Simulation summary

1. amorphous 5:1:6 indium-gallium-zinc oxide, In atom (neighbours O at 2.04, 2.05, 2.06 and 2.07 Å; nearest metal Zn at 3.10 Å; 4.34 Å from the defect) at an O vacancy with one H 2.7 Å away (charge 0; as H on metal; the missing O was bonded to 1 In and 3 Zn; the metals nearest to the vacant site are Zn at 1.9 Å, Zn at 2.0 Å, In at 2.2 Å, Zn at 2.2 Å and Zn at 3.1 Å): DFT (r2SCAN) (remark: not checked against measurements; a learned potential made the glass; it may ionize in a larger cell; this method's Ga and In couplings were 30 to 70% too small in two measured radicals; the isotropic part lacks core polarization; this form is never the stable one in HSE06) a_iso(¹¹⁵In) 285 MHz, principal ¹¹⁵In hyperfine coupling constant of least magnitude 281 MHz, ¹¹⁵In hyperfine coupling tensor principal component (intermediate in magnitude) 282 MHz, ¹¹⁵In hyperfine coupling tensor principal component (largest in magnitude) 291 MHz
2. a-InGaZnO4 (low density, 5.24 g/cc), In atom (neighbours O at 2.06, 2.10, 2.15 and 2.16 Å; nearest metal Zn at 2.91 Å; 1.86 Å from the defect) at an O vacancy with one H 3.8 Å away (charge 0; as H on metal; the missing O was bonded to 1 In and 2 Zn; the metals nearest to the vacant site are Zn at 1.8 Å, In at 1.9 Å, Zn at 2.1 Å, Zn at 2.5 Å and Zn at 3.2 Å): DFT (r2SCAN) (remark: not checked against measurements; a learned potential made the glass; this method's Ga and In couplings were 30 to 70% too small in two measured radicals; the isotropic part lacks core polarization; this form is never the stable one in HSE06) a_iso(¹¹⁵In) 944 MHz, principal ¹¹⁵In hyperfine coupling constant of least magnitude 892 MHz, ¹¹⁵In hyperfine coupling tensor principal component (intermediate in magnitude) 904 MHz, ¹¹⁵In hyperfine coupling tensor principal component (largest in magnitude) 1036 MHz
3. amorphous indium zinc oxide with an atomic In:Zn ratio of 2:1, In atom (neighbours O at 2.03, 2.10 and 2.14 Å; nearest metal In at 3.08 Å; 2.28 Å from the defect) with the most spin in its sphere at an O vacancy holding one H (charge 0; as H on metal; the missing O was bonded to 3 In; nearest metals In at 1.8 Å, In at 2.3 Å, In at 2.3 Å, Zn at 3.1 Å and In at 3.5 Å): LAK on r²SCAN geometries (remark: not checked against measurements; a learned potential made the glass; it may ionize in a larger cell; the isotropic part lacks core polarization; this form is never the stable one in HSE06) a_iso(¹¹⁵In) 2373 MHz, principal ¹¹⁵In hyperfine coupling constant of least magnitude 2298 MHz, ¹¹⁵In hyperfine coupling tensor principal component (intermediate in magnitude) 2300 MHz, ¹¹⁵In hyperfine coupling tensor principal component (largest in magnitude) 2522 MHz